Q: What does HSE06-D3(BJ)//r2SCAN+rVV10 give for the reaction N-Hf(NH2)(NMe2)2* + NH3 → N-Hf(NH2)2(NMe2)* + HNMe2 (co-reactant's ligand exchange; following N-H* + Hf(NMe2)4 → N-Hf(NMe2)3* + HNMe2 and then N-Hf(NMe2)3* + NH3 → N-Hf(NH2)(NMe2)2* + HNMe2; the grafted Hf is bonded to one NH and one NH2 of the surface) on β-Si3N4(0001), surface coverage 6.0 NH2 nm⁻² and 6.0 NH nm⁻² (1.50 nm² surface cell) (remark: r2SCAN+rVV10 missed its lab check on barriers)?
A: The activation barrier (from the adsorbed state) is 0.81 eV, the transition-state energy (relative to the separated reactants) is 0.21 eV, the reverse barrier (from the adsorbed products) is 0.39 eV and the overall barrier (largest rise from any state to a later one, desorption included) is 0.84 eV.

Q: What does r2SCAN+rVV10 give for the etch step (*Ge)2(*GeH)Si(OH) + HF(g) + H2O(g) → (*Ge)2(*GeH)SiF + H2O(g) + H2O(g) (HF replacing OH, with H2O as the proton's relay) on OH/H-terminated Si0.5Ge0.5(100) (OH on Si and H on Ge in each dimer, alternating sides of the row) (Si site, starting coordination 1 O (1.66 Å) + 3 Ge (2.39, 2.39, 2.46 Å), rupture of the 1.66 Å bond, lateral cell area 1.22 nm²) (remark: this method missed its lab check on barriers; one random arrangement of the alloy; the saddle covers only part of the step)?
A: The activation barrier (from the adsorbed state) is 0.51 eV, the transition-state energy (relative to the separated reactants) is -0.80 eV, the reverse barrier (from the adsorbed products) is 0.45 eV and the overall barrier (largest rise from any state to a later one, desorption included) is 0.94 eV.

Q: What does HSE06-D3(BJ)//r2SCAN+rVV10 with a ωB97M-V cluster correction give for the etch step (*O)3SiCl + HF(g) → (*O)3SiF + HCl(g) (HF replacing Cl) on α-cristobalite SiO2(101) slab terminated with Cl at an areal density of 4.9 nm⁻² (1.63 nm² surface cell) (remark: r2SCAN+rVV10 missed its lab check on barriers)?
A: The activation barrier (from the adsorbed state) is 1.40 eV, the transition-state energy (relative to the separated reactants) is 1.23 eV, the reverse barrier (from the adsorbed products) is 1.92 eV and the overall barrier (largest rise from any state to a later one, desorption included) is 1.40 eV.

Q: What does HSE06-D3(BJ)//r2SCAN+rVV10 with a ωB97M-V cluster correction give for the reaction C2H4(g) → C2H4* (addition to dangling bonds; one C atom bonds to each site) at the two atoms of one dimer (bare Si and bare Si) on otherwise passivated Si(001)-(2×1):Cl surface (2.36 nm² supercell) (remark: r2SCAN+rVV10 missed its lab check on barriers)?
A: The activation barrier (from the adsorbed state) is 0.15 eV, the transition-state energy (relative to the separated reactants) is -0.83 eV and the reverse barrier is 1.82 eV.